{"compound": "amorphous In-Ga-Zn oxide (In:Ga:Zn = 5:1:3)", "system": "O atom (of those within 4 Å) whose 1s level changes most at an O vacancy (charge 0)", "method": "r2SCAN with a full core hole", "remark": "such values missed their lab check; a learned potential made the glass; some sites may ionize in a larger cell; some sites aren't minima in HSE06", "shift of the intensity-weighted mean energy of the oxygen K-edge absorption from the same atom's defect-free value, averaged across 21 sites [eV]": -0.03, "O K-edge XANES centroid shift vs. the same atom without the defect (min of 21 sites) [eV]": -0.39, "maximum signed shift among 21 sites of the O K-edge NEXAFS centroid from that of the same atom in the defect-free cell [eV]": 0.21, "1σ(ΔE_centroid) for O K-edge absorption over 21 sites [eV]": 0.18, "shift of the intensity-weighted mean energy of the oxygen K-edge absorption from the same atom's defect-free value, averaged across the 6 sites where the absorber is bound to 2 In and 1 Ga [eV]": 0.00, "shift of the intensity-weighted mean energy of the oxygen K-edge absorption from the same atom's defect-free value, averaged across the 5 sites where the absorber is bound to 3 In and 1 Zn [eV]": -0.08}
{"compound": "a-In–Ga–Zn–O with cation ratio In:Ga:Zn = 3:2:1", "system": "In atom (bonded to 6 O; 2.74 Å from the defect) at interstitial H (charge -1; as a hydroxyl; nearest metals Ga at 2.4 Å, Ga at 2.5 Å, Zn at 2.5 Å, In at 2.7 Å and In at 2.7 Å)", "method": "r2SCAN meta-GGA", "remark": "such values missed their lab check, which had only other elements; a learned potential made the glass; it may ionize in a larger cell; metals trap two of the electrons, and in HSE06 such forms are almost never as stable as charge +1", "¹¹⁵In quadrupolar coupling constant C_Q [MHz]": 155, "asymmetry parameter of the nuclear quadrupole interaction": 0.76}
{"compound": "amorphous oxide of In and Zn in the atomic ratio 1:3", "system": "Zn atom (bonded to 4 O; 2.59 Å from the defect) at an O vacancy with one H 4.1 Å away (charge -1; as H on metal; the missing O was bonded to 1 In and 3 Zn; the metals nearest to the vacant site are In at 1.4 Å, Zn at 1.8 Å, Zn at 2.1 Å, Zn at 2.7 Å and Zn at 3.3 Å)", "method": "HSE06 on r2SCAN geometries", "remark": "such values missed their lab check; a learned potential made the glass; it may ionize in a larger cell; metals trap two of the electrons, and in HSE06 such forms are almost never as stable as charge +1; the sign means little, as η is near 1", "C_Q(⁶⁷Zn) [MHz]": -23.8}
{"compound": "La on W's site in amorphous WN", "system": "mean over sites", "method": "r2SCAN meta-GGA", "remark": "not checked against measurements; a learned potential made the glass; only 1 site gave a value; sites were chosen for an easy hop of the host's atom", "impurity–vacancy binding energy with a neighboring V_W (positive values mean attraction) [eV]": 0.12}
{"compound": "bare TiN(100) surface", "system": "C atom (bonded to H and 2 C, and to Ti of the surface; C-C 1.36 to 1.48 Å, C-surface Ti 2.74 Å; one of 2 alike) of intact adsorbed pyridine, areal coverage of 0.86 per square nanometer", "method": "RPBE ΔSCF on r2SCAN+rVV10 geometries", "remark": "not checked against measurements", "core-level C 1s binding-energy shift (relative to C bonded to H and 2 C in gaseous pyridine, the lower in binding energy of 2 such, after adding the adsorbate-free surface's work function) [eV]": -3.61}
{"compound": "Ga₃AlP₄", "space_group": "P4̄3m, cubic", "system": "Ta substitutional on Ga (Ta_{Ga}), ordered phase of the alloy", "method": "DD-RSH-CAM", "remark": "spin-orbit coupling matters here, and is left out; less sure for a partly filled d or f shell; a charge may not be stable", "E(0/-) - E_VBM [eV]": 2.28, "E_CBM - E(0/-) [eV]": 0.10}
{"compound": "bare Ru(0001)", "system": "band of the antisymmetric Ru-C stretch of C bonded to two C and four Ru (mixed with the antisymmetric Ru-C stretch of CH bonded to two C and two Ru; one mode per cell) at the reacting site after the step RuCp2 → C10H9Ru* + H* (RuCp2 dissociates at a C-H bond of a ring), 1.0 nm² cell", "method": "GGA-PBEsol", "remark": "such values missed their lab check in r2SCAN+rVV10; the product may have lower forms", "harm. freq. [cm^-1]": 470}
{"compound": "bare Si0.5Ge0.5(100), with buckled dimers (p(2×2))", "system": "Cl atom (bonded to Mo) of intact adsorbed MoO2Cl2, coverage 0.82 per nm²", "method": "r2SCAN ΔSCF on r2SCAN+rVV10 geometries", "remark": "not checked against measurements; one random arrangement of the alloy; at best metastable, as a reacted form is lower; less sure, as electrons probably drifted into a level that the hole pulls down", "Cl 2p3/2 core-level shift (CLS) from the line of Cl bound to Mo in gas-phase MoO₂Cl₂ [eV]": -3.16, "screening contribution to the Cl 2p3/2 binding energy shift with respect to Cl bound to Mo in gaseous MoO₂Cl₂ [eV]": -2.40}
{"compound": "AuAl₂", "space_group": "Fm3̄m, cubic", "system": "vacancy-mediated migration of Ta, substitutional on the Al site, paired with an Al vacancy, chemical potentials limited by the elemental phases or spontaneous vacancy formation, competing compounds neglected", "method": "PBEsol on r2SCAN geometries", "remark": "the same calculation in r2SCAN missed its lab check; diffusion in real samples may be far faster", "Q with thermal equilibrium vacancies (Au-rich limit) [eV]": 2.34, "Q with thermal equilibrium vacancies (Al-rich limit) [eV]": 3.02}
{"compound": "elementary step Si₃H₈* → SiH₃SiH₂SiH₂* + H* on the Si termination of tetragonal MoSi₂(112) at 6.5 nm⁻² Br precoverage", "system": "slab cell with a surface area of 1.24 nm²", "method": "harmonic transition-state theory on rev-vdW-DF2", "remark": "this method missed its lab check on clean surfaces' barriers; the surface itself rearranges; the layer has a lower arrangement that the search missed; the layer rearranges into a higher form than its reference, and a lower one may exist", "log10 k_fwd (s⁻¹) at 200 °C": 0.4, "log10 k_fwd (s⁻¹) at 300 °C": 2.3, "log10 k_fwd (s⁻¹) at 400 °C": 3.7}
{"compound": "amorphous oxide of In and Zn in the atomic ratio 5:1", "system": "In atom (neighbours O at 2.09, 2.15, 2.15, 2.19, 2.20 and 2.22 Å; nearest metal In at 3.07 Å; 2.77 Å from the defect) at interstitial H (charge +1; as a hydroxyl; nearest metals In at 2.6 Å, In at 2.6 Å, In at 2.6 Å, In at 2.8 Å and Zn at 2.8 Å)", "method": "r2SCAN meta-GGA", "remark": "not checked against measurements; a learned potential made the glass; includes a lasting rearrangement of the glass; without the cell's charged background, about 0.2 eV higher per unit of positive charge; with the core hole its sign may differ", "initial-state indium 1s core-electron binding energy minus its mean value in the film without defects [eV]": -0.40, "initial-state In 1s core-level binding energy shift relative to the same atom in the defect-free structure [eV]": -0.26}
{"compound": "MgO", "system": "V_{O}-mediated N_{O} diffusion, path: the lowest for long-range travel, charge -1", "method": "GGA-PBEsol", "remark": "a rival form or path lies close; not checked against measurements", "migration volume (positive if pressure raises the barrier) [Å³]": 9.6, "minimum ∂Em/∂ε_biax over orientations, (001) plane, tensile strain positive [meV/%]": -227, "rate of change of the diffusion barrier with equibiaxial tensile strain in the (001) plane, highest value over orientations [meV/%]": -81, "smallest signed change in migration barrier per unit tensile strain over all orientations, uniaxial stress along [110] [meV/%]": -201, "largest (most positive) strain coefficient of the migration energy among orientations, under uniaxial tension along [110] [meV/%]": -13}
{"compound": "Ge", "system": "Sr substitutional (Sr_{Ge}), net charge -2, off-centre Sr in the optimised geometry, akin to an interstitial with an adjacent vacancy, scattering by mobile carriers omitted", "method": "r2SCAN + T-matrix and Boltzmann transport", "remark": "this method missed its lab check on dopants that give free carriers; rough, as an atom is too loosely held to be harmonic", "phonon thermal conductivity at 300 K and a defect density of 1 × 10¹⁷ cm⁻³ [W/m-K]": 60.0, "phonon heat conductivity for 1 × 10¹⁸ defects per cubic centimetre at 300 K [W/m-K]": 57.1, "lattice heat conductivity for 1 × 10¹⁹ defects per cubic centimeter at 300 K [W/m-K]": 44.5, "300 K lattice thermal conductivity at a defect density of 1E20 cm-3 [W/m-K]": 20.9}
{"compound": "Ni₃Si", "space_group": "Pm3̄m, cubic", "system": "In substitutional on Si (In_{Si})", "method": "r2SCAN meta-GGA", "QTAIM atomic charge q(In) [e]": 0.58, "magnetic moment on the In atom [Bohr magnetons]": 0.02, "defect relaxation volume [Å³]": 8.8, "closest In-Ni contact [Å]": 2.55}
{"compound": "Ge4SeS3", "space_group": "P-1", "system": "interstitial Ru, an ordered alloy", "method": "r2SCAN+rVV10 with HSE06 band edges", "remark": "a lower state may be missing; a charge may not be stable", "ZPL energy for hole capture by the -1 charge state [eV]": 0.83, "relaxation energy for hole capture in charge state -1 [eV]": 0.51}
{"compound": "SnS-type monolayer of Sn₂SeTe (Sn and Se above, Sn and Te below)", "system": "undisplaced configuration, polar-phase lattice constants", "method": "r2SCAN meta-GGA", "remark": "not checked against measurements", "energy referenced to the polar state [meV per 4-atom cell]": 157.49}
{"compound": "amorphous oxide of In and Ga in the atomic ratio 2:1", "system": "O atom (neighbours Ga at 1.80 Å (which has 4 O), Ga at 1.85 Å (4 O), In at 2.24 Å (6 O); 1.92 Å from the defect) at an O vacancy (charge +2; the missing O was bonded to 3 Ga; nearest metals Ga at 2.2 Å, Ga at 2.5 Å, Ga at 2.6 Å, Ga at 2.8 Å and Ga at 3.1 Å), broadened by 1 eV, energy scale aligned to the experimental peak of ZnO", "method": "LAK with a full core hole on r2SCAN geometries", "remark": "not checked against measurements; a learned potential made the glass; the structure isn't a minimum in HSE06", "cross section at the 1st of 4 maxima in the O K-edge NEXAFS spectrum [Mb]": 1.15, "cross section at the 2nd of 4 maxima in the O K-edge NEXAFS [Mb]": 0.69, "O K-edge XAS peak height (absolute cross section, 3rd of 4 peaks) [Mb]": 0.45, "maximum cross-section of the 4th of 4 peaks in the O K-edge absorption spectrum [Mb]": 0.45}
{"compound": "alpha-quartz SiO2", "space_group": "P3221", "system": "F on O's site next to Hf on Si's site, net spin 0 μB at charge +1 and 1 μB at charge 0, in a metastable form at charge +1", "method": "HISS + one-dimensional multiphonon theory with HSE06 coupling", "remark": "it has rearranged away from the named sites; one charge is never the lowest (negative U); the carrier changes its orbital on the way; one vibration describes it poorly; such values missed their lab check badly, and real capture can be far faster", "direct nonradiative multiphonon hole capture cross section at T = 300 K, initial charge state 0 [cm²]": 1.5e-22}
{"compound": "the reaction Ir(CH2CHCH2)(CO)3* → Ir(CH2CHCH)(CO)3* + H* on Ir(111) precovered with 5.6 NH per nm²", "system": "1.61 nm² cell", "method": "rev-vdW-DF2", "remark": "the layer has a lower arrangement that the search missed; the barrier may be far too high, as the path may not begin at the reactant's lowest pose; the layer rearranges into a higher form than its reference, and a lower one may exist; the search may have missed a lower arrangement of the layer", "C-H bond length in the transition state (breaking bond) [Å]": 1.50, "magnitude of the TS imaginary frequency with the slab atoms held fixed [cm^-1]": 729, "net Bader charge of the adsorbate at the transition state [e]": -0.76, "zero-point vibrational energy correction to the forward reaction barrier [eV]": -0.17}
{"compound": "amorphous In-Ga-Zn oxide (In:Ga:Zn = 2:1:3)", "system": "O atom (bonded to 2 Ga and 1 Zn; 3.76 Å from the defect) at an O vacancy holding two H (charge 0; as two H on metals; the missing O was bonded to 3 In and 1 Zn; nearest metals In at 2.0 Å, In at 2.1 Å, Zn at 2.5 Å, In at 2.6 Å and Zn at 3.2 Å)", "method": "HSE06 on r2SCAN geometries", "remark": "such values missed their lab check; a learned potential made the glass", "nuclear quadrupole coupling constant C_Q of ¹⁷O [MHz]": 4.42}
{"compound": "monoclinic ZrO₂", "space_group": "P2₁/c, monoclinic", "system": "Y–Hf complex (Y_{Zr}–Hf_{Zr}), spin-1 center in the +1 charge state, symmetry close to C1", "method": "HSE06 hybrid DFT", "total net spin on hafnium atoms [electrons]": 0.00, "total net spin on oxygen atoms [electrons]": 2.07, "total net spin on yttrium atoms [electrons]": -0.01, "total net spin on zirconium atoms [electrons]": -0.07}
{"compound": "GaN", "system": "F–Ca complex (F_{N}–Ca_{Ga}), q = -1", "method": "r2SCAN meta-GGA", "remark": "such values missed their lab check, which had only other elements", "Ga 2p initial-state CLS (binding-energy scale, perfect-crystal reference) of one atom at a distance of 3.5 Å from the defect centre [eV]": -0.26, "Ga 2p initial-state CLS (binding-energy scale, perfect-crystal reference) of one atom at a distance of 3.7 Å from the defect centre [eV]": -0.47, "Ga 2p initial-state CLS (binding-energy scale, perfect-crystal reference) of one atom at a distance of 4.2 Å from the defect centre [eV]": -0.55}
{"compound": "SiO2 on the polar faces of GaN", "system": "Si atom (bonded to 2 O at 1.57 to 1.67 Å, 1 N at 1.80 Å and 1 Si at 2.37 Å; 1.5 Å from the defect's centre; 1.0 Å into the amorphous SiO2 from the interface at the N face (000-1) of GaN) at an O vacancy (charge 0; 1.3 Å into the amorphous SiO2 from the interface at the N face (000-1) of GaN) in a stack", "method": "r2SCAN ΔSCF on HSE06 geometries", "remark": "atoms' shifts narrowly missed their lab check; one small model of the interface; the frozen core made Si's shifts 12% too large in test molecules", "Si 2p BE shift vs. the same atom without the defect [eV]": -0.86}
{"compound": "TS for inward diffusion of N at Si-terminated ZrSi₂(021)", "system": "axes c < a < b, the most weakly bound atom of an adsorbed layer of 4.9 N atoms/nm² (3 per cell), with the others left on the surface, between its most stable site on the surface and that up to 2.58 Å deep", "method": "rev-vdW-DF2", "remark": "the highest saddle may be that of a move along the surface", "N z-coordinate relative to the top atoms of the clean slab (positive towards vacuum) [Å]": -0.32, "nearest-neighbor N–Si distance [Å]": 1.74, "nearest-neighbor N–Zr distance [Å]": 2.09, "distance between N and its nearest N neighbour in the adsorbed layer [Å]": 3.48, "atoms-in-molecules (AIM) charge of nitrogen [e]": -1.97}
{"compound": "HfO₂ (amorphous) on WSe₂ (monolayer)", "system": "Hf atom (bonded to 5 O at 2.03 to 2.13 Å; 2.0 Å from the defect's centre; 2.3 Å into the amorphous HfO2 from the interface) at an O vacancy (charge 0; 1.5 Å into the amorphous HfO2 from the interface) in a stack", "method": "PBEsol ΔSCF on HSE06+D3(BJ) geometries", "remark": "atoms' shifts narrowly missed their lab check; one small model of the interface; the frozen core made Hf's shifts 21% too large in test molecules", "Hf 4f core-level shift with respect to the mean binding energy in the interior of a-HfO₂ without the defect [eV]": -0.69, "initial-state contribution to the Hf 4f core-level shift relative to the mean line position inside defect-free amorphous HfO₂ [eV]": -0.18, "final-state relaxation component of the hafnium 4f photoemission shift from the average line inside the amorphous HfO₂ before the defect is introduced [eV]": -0.51}
{"compound": "amorphous oxide of Ga and Zn in the atomic ratio 1:5", "system": "H atom (neighbours Zn at 1.66 Å (which has 3 O), Zn at 1.67 Å (3 O); nearest O at 2.71 and 2.74 Å) at an O vacancy holding one H (charge +1; as H on metal; the missing O was bonded to 4 Zn; nearest metals Zn at 1.9 Å, Zn at 2.0 Å, Zn at 2.0 Å, Zn at 2.4 Å and Zn at 3.1 Å)", "method": "HSE06 on r2SCAN geometries", "remark": "such values missed their lab check, which had only other elements; a learned potential made the glass", "²H quadrupole coupling constant C_Q [MHz]": 0.059, "asymmetry parameter of the nuclear quadrupole interaction": 0.56}
{"compound": "Hf₀.₅Zr₀.₅O₂:Lu (Pca2₁, 6.25% cation-site substitution, 1.56% of O sites vacant for charge balance)", "system": "εxx = εyy = -2% referred to the polar phase's (111) plane, this phase's own lowest-energy orientation, one SQS realization, Hf₁₅Zr₁₅Lu₂O₆₃", "method": "r2SCAN meta-GGA", "remark": "not checked against measurements", "ΔE vs. polar Pca21 film [meV per formula unit]": -0.8}
{"compound": "clean Rh(111) surface", "system": "surface Rh atom (bonded to 9 Rh, and to Cl of the adsorbate; level with the adsorbate-free surface's top heavy atom; one of 6 alike) beside reacted MoOCl4 (split into Cl2MoO (on Rh) and 2 × Cl (on Rh)), areal coverage of 1.01 per square nanometer", "method": "PBEsol ΔSCF on r2SCAN+rVV10 geometries", "remark": "its lab check passed, but had no case like this; other products may be lower", "Rh 3d5/2 binding energy (referenced to the Fermi level, calibrated to one measured line) [eV]": 306.93, "Rh 3d5/2 core-level shift with respect to the substrate line [eV]": -0.29}
{"compound": "gas-phase abstraction reaction of Ga(CH₃)₃ with NH₂ to give Ga(CH₂)(CH₃)₂ and NH₃", "method": "ωB97M-V//ωB97X-D3(BJ)", "enthalpy of reaction at 298 K [kJ mol⁻¹]": -32.0, "Gibbs free energy of reaction at 100 °C and 1 bar [kJ mol⁻¹]": -34.1, "Gibbs free energy of reaction at 200 °C and 1 bar [kJ mol⁻¹]": -35.1, "Gibbs free energy of reaction at 300 °C and 1 bar [kJ mol⁻¹]": -36.2, "Gibbs free energy of reaction at 400 °C and 1 bar [kJ mol⁻¹]": -37.4}
{"compound": "Br/Si(100)-(2×1) (two Br per dimer, one on each atom)", "system": "one impact of a neutral 25 eV Cl atom, normal incidence, aimed 0.1 Å from the highest Si atom, on a line passing 0.77 Å from an Br 2.1 Å above the top and 0.10 Å from an Si at the top, slab at 0 K, depths below the host's highest atom, negative above it", "method": "r2SCAN molecular dynamics", "remark": "one trajectory, not a mean", "ΔE_pot(t = 0.8 fs) [eV]": -0.29, "ΔE_pot(t = 6.1 fs) [eV]": -0.35, "ΔE_pot(t = 11.5 fs) [eV]": -0.32, "ΔE_pot(t = 16.9 fs) [eV]": 1.12, "ΔE_pot(t = 22.9 fs) [eV]": 10.89, "ΔE_pot(t = 25.2 fs) [eV]": 12.75}
{"compound": "gaseous Sb(OEt)", "system": "name: ethoxoantimony", "method": "G0W0@ωB97X-D3(BJ)//ωB97X-D3(BJ)", "remark": "not checked against measurements", "ionization energy of occupied level 7, counted from the highest, degenerate levels grouped [eV]": 13.4, "ionization energy of occupied level 8, counted from the highest, degenerate levels grouped [eV]": 13.9, "ionization energy of occupied level 9, counted from the highest, degenerate levels grouped [eV]": 14.2, "ionization energy of occupied level 10, counted from the highest, degenerate levels grouped [eV]": 14.9, "ionization energy of occupied level 11, counted from the highest, degenerate levels grouped [eV]": 15.4, "ionization energy of occupied level 12, counted from the highest, degenerate levels grouped [eV]": 16.0}
{"compound": "GaSb (F-43m) with Cd on 3.12% of the Ga sites (5.5×10²⁰ cm⁻³)", "system": "periodic array of neutral dopants, at the undoped r2SCAN+rVV10 lattice, no spin-orbit coupling", "method": "LAK on r2SCAN geometries", "remark": "the same calculation in HSE06 missed its lab check", "theoretical bandgap shift upon doping, measured between the host-like band edges [eV]": -0.043}